DFT results

Compound; Symmetry; System; Functional; Remark; Result
wz-GaN with a cation-site Nd concentration of 8.33%; -; σ = 0, single SQS configuration, Ga44Nd4N48; r2SCAN+rVV10; -; "average AIM (Bader) charge of Ga 1.65 e; average AIM (Bader) charge of Nd 1.89 e; average AIM (Bader) charge of N -1.67 e"
CCN(a) → C2(a) + N(a) on the Si-terminated (110) face of Mo3Si; -; -; optB88-vdW//rev-vdW-DF2; the same calculation in rev-vdW-DF2 missed its lab check; activation barrier relative to the adsorbed reactant 1.06 eV
amorphous SiO2 with 4.1 OH per nm²; -; "bis(cyclopentadienyl)ruthenium adsorbed on a full inhibitor layer of butylphosphonic acid (bound by BuPO3H2 + OH* → PC4H10O3* + H2O; 3.4 per nm²), less one molecule per cell,, 1.45 nm² cell, gas at 10 Pa"; transition-state theory on rev-vdW-DF2//r2SCAN+rVV10; "not checked against measurements; one patch of a glass that a learned potential made; the slab has a lower form; with estimated vibrations"; log10 of the equilibrium fractional coverage by the intact molecule at 250 °C, ignoring reactions -4.9
*Al(CH3)3 + *RuCl2(CO)3 → *Al(CH3)3Cl + *RuCl(CO)3 on Al-terminated RuAl(100); -; -; harmonic transition-state theory on r2SCAN+rVV10//rev-vdW-DF2; "the same calculation in rev-vdW-DF2 missed its lab check on barriers; an adsorbate has partly split; no saddle, as the path falls straight to the products"; log10 of the site-normalized backward rate constant in s⁻¹ at unit coverages, 300 °C 7.4
*CH3O → *HCHO + *H over Co(0001); -; -; harmonic transition-state theory on rev-vdW-DF2; this method missed its lab check on barriers; "decadic logarithm of the forward rate coefficient in s⁻¹ at 200 °C 4.8; decadic logarithm of the forward rate coefficient in s⁻¹ at 300 °C 6.2; decadic logarithm of the forward rate coefficient in s⁻¹ at 400 °C 7.2; log10 of the site-normalized backward rate constant in s⁻¹ at unit coverages, 300 °C 8.2"
substitutional Ga on the N site (Ga_N) in freestanding monolayer h-BN; -; -; r2SCAN+rVV10; "depends on the cell's size; a lower bound, as the guest's own compounds aren't counted; not checked against measurements"; "ΔH_f(q = 0), B-rich, Ga referenced to its elemental solid 6.18 eV; ΔH_f(q = 0), N-rich, Ga referenced to its elemental solid 8.87 eV"
HfO2; Pca21; Cu on Hf's site; r²SCAN; -; "net atomic charge of Cu from Bader analysis, defect charge state +4 1.39 e; net atomic charge of Cu from Bader analysis, defect charge state +3 1.36 e; net atomic charge of Cu from Bader analysis, defect charge state +1 1.44 e; net atomic charge of Cu from Bader analysis, defect charge state -1 1.44 e; net atomic charge of Cu from Bader analysis, defect charge state -2 1.24 e; net atomic charge of Cu from Bader analysis, defect charge state -3 0.74 e"
single Mo adatom at a close-packed step on vicinal Rh(100); -; -; PBEsol; the same calculation in r2SCAN+rVV10 missed its lab check on barriers; "hopping activation energy on the upper side of the step, on the terrace 1.337 eV; activation energy for adatom hopping along the foot of the step 1.000 eV; energy barrier for an adatom at the upper step edge to hop down to the lower terrace 1.940 eV; Schwoebel barrier for hopping over the step edge (descent saddle less terrace saddle) 0.933 eV; descent saddle-point energy for the exchange mechanism, relative to the upper-edge adsorption site 0.597 eV; saddle-point energy for step descent by exchange relative to the terrace-diffusion saddle point -0.410 eV"
ZnF2 (110) surface; -; reaction Zn* + 2 F* + TMEDA(g) → Zn vacancy + ZnF2(TMEDA)(g) (TMEDA = tetramethylethylenediamine) at a top Zn atom (originally bonded to 5 F), 1.65 nm² supercell; RPBE//r2SCAN+rVV10; not checked against measurements; net reaction energy per atom removed 0.74 eV
ion-pair production in the gas phase (e + GeF3(NH2) → NH2⁺ + GeF3⁻ + e); -; -; PBE0-D3(BJ)//ωB97X-D3(BJ); not checked against measurements; thermodynamic threshold energy at 0 K 11.17 eV
NbIr; Pmma, orthorhombic; -; PBEsol; "not checked against measurements; the lattice has imaginary phonons at 295 K in one or more functionals"; "S_F, summed over both spins 37.8 Å⁻²; average Fermi velocity 5.32 ×10⁵ m/s; DOS at E_F 0.774 states/(eV atom)"
amorphous Ga-Zn oxide (Ga:Zn = 5:1); -; "O atom (bonded to 1 Ga and 2 Zn; 2.68 Å from the defect) at an O vacancy holding one H (charge -1; as H on metal; the missing O was bonded to 2 Ga and 1 Zn; nearest metals Ga at 1.2 Å, Ga at 1.8 Å, Zn at 2.5 Å, Ga at 3.3 Å and Ga at 3.3 Å)"; LAK on r2SCAN geometries; "such values missed their lab check; a learned potential made the glass; metals trap two of the electrons, and in HSE06 such forms are almost never as stable as charge +1"; ¹⁷O QCC (C_Q) 5.37 MHz
isolated Be⁰–P⁰ atom pair; -; zero of energy at infinitely separated atoms, lowest electronic state obtained; scalar-relativistic ωB97M-V; not checked against measurements; "interaction potential at an internuclear distance of 1.3 Å 5.753 eV; interaction potential at an internuclear distance of 1.4 Å 3.081 eV; interaction potential at an internuclear distance of 1.5 Å 1.074 eV; interaction potential at an internuclear distance of 1.6 Å -0.161 eV; interaction potential at an internuclear distance of 1.8 Å -1.170 eV"
surface reaction CH3CH2CH2CH_ads → CH3CH2CH2C_ads + H_ads on TiN(100), N/Ti termination; -; -; r2SCAN+rVV10//rev-vdW-DF2; the same calculation in rev-vdW-DF2 missed its lab check; activation barrier relative to the adsorbed reactant 1.16 eV
Mo adatom on free-standing graphene with a tetravacancy (one C and its three nearest neighbours removed); -; -; rev-vdW-DF2 on r2SCAN+rVV10 geometries; the same calculation in r2SCAN+rVV10 missed its lab check; "binding energy at the global-minimum site with respect to the free atom, positive if bound 5.00 eV; energy at the most stable site relative to an adatom on the pristine sheet -4.65 eV"
polar orthorhombic (Pca21) HfO2 with Ba on 3.12% of the cation sites and compensating vacancies on 1.56% of the O sites; -; (001)-oriented film, ε = -1% (biaxial), one Hf31BaO63 special quasirandom structure, monodomain, x1 along the long cell axis, x3 along P referenced to fluorite; LDA; not checked against measurements; "stress-form piezoelectric constant (e33) -1.29 C/m2; stress-form piezoelectric constant (e31) -0.98 C/m2; stress-form piezoelectric constant (e32) -1.53 C/m2; stress-form piezoelectric constant (e15) -0.07 C/m2; stress-form piezoelectric constant (e24) 0.68 C/m2"
[MoO2(C3H4O3)(OH)(H2O)]- (solvent: water); -; "distorted octahedral, singlet, ligand bound by 1 alcohol O and 1 carboxyl O; ligand, in any protonation state: L-lactate"; ωB97M-V/SMD//B3LYP-D4 with no outer waters; -; "intrinsic atomic orbital partial charge on molybdenum 1.86 e; intrinsic atomic orbital charge on the L-lactate ligand -1.16 e; average oxo ligand charge (IAO) -0.67 e; net charge of the coordinated OH group in the intrinsic atomic orbital basis -0.44 e; net charge of the inner-sphere water molecule in the intrinsic atomic orbital basis 0.08 e; q_IAO(most positive H) 0.422 e"
the Al vacancy on Al/Hf-terminated CrB-type HfAl(001); -; ideal cut; RPBE; "the same calculation in r2SCAN missed its lab check on pure metals' adatoms; this ideal face wouldn't be stable in equilibrium"; "E_m (∥ [100]) 0.71 eV; activation energy for diffusion along [100] (formation + migration), stoichiometric crystal at 300 °C 1.49 eV"
gaseous IrMe(CO)4; -; name: tetracarbonyl(methyl)iridium; PBE0-D3(BJ)//ωB97X-D3(BJ); not checked against measurements; "IP_vert 8.90 eV; first adiabatic ionization energy 8.00 eV; adiabatic electron affinity (EA_a) 0.65 eV; anion vertical detachment energy 1.88 eV"
gaseous Ir(C16H27)(C2H4)2 (C16H27 has SMILES Cc1c(C(C)C)c(C(C)C)[c-](C)c1C(C)C); -; from the crystal with space group P21/c, 4 formula units per primitive cell, hypothetical packing copied from the Rh analogue; rev-vdW-DF2; -; "permanent dipole moment 2.62 D; mean Ir-C bond length 2.200 Å"
the fcc Cu(111) / about 10 Å of melt-quenched W2N / fcc Cu(111) junction; -; the lowest in energy of 3 small samples, listed from the bottom up, close-packed rows parallel, the two leads twinned; r²SCAN; a learned potential made the glass; "mean Bader charge of the interlayer's N atoms -1.53 e; mean Bader charge of the interlayer's W atoms 0.81 e"
aurostibite (gold diantimonide); -; r²SCAN geometry; r2SCAN+SOC; -; "areal ballistic conductance for transport normal to the (001) plane 0.455 ×10¹⁵ S/m²; areal ballistic conductance for transport normal to the (110) plane 0.413 ×10¹⁵ S/m²; areal ballistic conductance for transport normal to the (111) plane 0.417 ×10¹⁵ S/m²"
one bismuth atom on a suspended hexagonal BN single layer with a four-atom nanopore centred on a missing B site, its three neighbours also missing; -; -; HSE06+rVV10 on r2SCAN+rVV10 geometries; not checked against measurements; out-of-plane migration barrier through the layer from the landing site 3.18 eV
wz-Al0.75Sc0.25N with a cation-site Ga concentration of 8.33%; -; (0001) film, -3% biaxial strain, Al32Sc12Ga4N48 SQS cell, homogeneous polarization switching via the h-BN-like structure; r2SCAN+rVV10; not checked against measurements; "transition-state energy for polarization switching, relative to the initial polar state 553.7 meV per formula unit; energy of the polarization-reversed state with respect to the starting state, for a fixed dopant arrangement 5.7 meV per formula unit"
the reaction Ru(OH)F4* → RuOF4* + H* on Ru(0001); -; -; RPBE//rev-vdW-DF2; this method puts whole depositions too far uphill; energy change of the surface reaction, each species adsorbed on its own -0.04 eV
Al-doped rutile TiO2 with 2 Al replacing Ti and 1 O vacancy per 16 formula units; -; lowest-energy arrangement considered, -1% biaxial epitaxial strain, (101) film, SG P1; PBEsol; "not checked against measurements; the rutile cell can't hold a distortion that may lower it; for one orientation of the dopants"; theoretical E_g 1.96 eV
reaction Co(cyclo[CCHCHCHCH])(Cp)* → Co(Cp)* + cyclo[CCHCHCHCH]* on Al/Co-terminated CoAl(110); -; -; optB88-vdW//rev-vdW-DF2; this method puts whole depositions too far uphill; energy change of the surface reaction, each species adsorbed on its own 0.41 eV
the gas-phase reaction WMeF5 → WF5 + Me; -; -; a collision-limit estimate on PBE0-D3(BJ); not checked against measurements; "upper bound on log10(k∞/s⁻¹) at 200 °C -3.0; upper bound on log10(k∞/s⁻¹) at 300 °C 0.7; upper bound on log10(k∞/s⁻¹) at 400 °C 3.3"
gaseous Hf(NH3); -; name: amminehafnium; ωB97M-V//ωB97X-D3(BJ); the singlet is spin-contaminated, so the true gap is probably about twice this; singlet–triplet electronic energy gap (E_S − E_T) 0.28 eV
gas-phase reaction GaCl2(NiPr2) → GaHCl2 + iPrN=CMe2; -; -; transition-state theory on PBE0-D3(BJ); not checked against measurements; "log10 of the high-pressure-limit rate constant in s⁻¹ at 200 °C -2.8; log10 of the high-pressure-limit rate constant in s⁻¹ at 300 °C 0.0; log10 of the high-pressure-limit rate constant in s⁻¹ at 400 °C 2.1"
aqueous cleavage of the Sn-O bond of Sn(CH3)(OH)2-OSn(OH)2CH3 (a cluster model of a tin-oxo resist) by F⁻; -; 3 additional explicit water molecules, 1 M etchant, pathway in which the metal first binds the incoming group; ωB97M-V/SMD//B3LYP-D4; "this method missed its lab check; the metal has fewer neighbors than in many solids, so may react far more easily than its film; the metal may hold too few waters; ωB97M-V's barriers on metals are below measured ones; forms with a further bridge, which can be much lower, were left out"; "activation free energy at 25 °C (largest rise from the reactants or any earlier minimum) 36.5 kJ/mol; decadic logarithm of the Eyring–Polanyi rate per bond in s⁻¹ at 25 °C with etchant at 1 mol dm⁻³ 6.4"
gas-phase dissociative ionization e⁻ + InCl2(OEt) → InCl2⁺ + OEt + 2 e⁻; -; -; PBE0-D3(BJ)//ωB97X-D3(BJ); "not checked against measurements; a structure keeps a stray imaginary mode"; thermodynamic threshold energy at 0 K 10.81 eV